BiTe2Br4 in P-1 by r2SCAN+D3(BJ) → V/N 36.3 Å³ per atom
Cu2TiO4 in Fd-3m by MACE-MPA-0 (machine-learned potential) (remark: without LO-TO splitting) → highest Γ-point phonon frequency 661 cm⁻¹
ordered Al0.5Ga0.5S in Cm by PET-OMAD-S+D3(BJ) (machine-learned potential) → incompressibility 42 GPa
gallium antimonate in Pnc2 by r2SCAN → theoretical density 6.662 g/cm3, average nearest-neighbor distance ⟨dNN⟩ 1.962 Å, unit-cell parameter a 5.002 Å, cell parameter along the b axis 4.554 Å, c lattice constant 5.591 Å, average of the 6 shortest interatomic distances from the Sb site 1.986 Å [experiment: GaSbO4 (tetragonal, P42/mnm): density 6.54 g/cm³ (powder, experimental density)]
Al2Ga3N3As2 in C2, +3% biaxial strain in the (001) plane by HLE17 → theoretical bandgap energy 1.11 eV
In2GaAs3 in C2/m, -1% isotropic strain within the (001) plane by PBEsol → unit-cell parameter a 5.614 Å, cell parameter along the b axis 5.487 Å, c lattice constant 16.73 Å, theoretical density 6.755 g/cm3, average nearest-neighbor distance ⟨dNN⟩ 2.659 Å, d_min(Ga–first shell) 2.740 Å
Sc2MnCuSn4 in Amm2 by SevenNet-l3i5 (machine-learned potential) (remark: without LO-TO splitting) → highest Γ-point phonon frequency 200 cm⁻¹
ZrTiVS6 in Cm, constrained to the ZrTiVSe6 lattice by LDA → N(E) within ~0.2 eV of EF 0.473 states/eV per atom, spin polarisation near the Fermi level 98.94 %, max. atomic spin moment ms 1.198 μB